First-principles data

## Pt4AgTi3Cu2 [Pmmm]
DFT-PBEsol results
remark: doubtful: the cell and its end members may not have kept one structure
E_mix (ref. Pt4AgCu5 and Pt4AgTi5, both Pmmm): -98.28 meV per atom

## AgCu4Pt4Ti [Pmmm]
BLYP results
remark: doubtful: it includes the strain energy of another functional's geometry
E_mix (ref. Pt4AgCu5 and Pt4AgTi5, both Pmmm): -114.0 meV per atom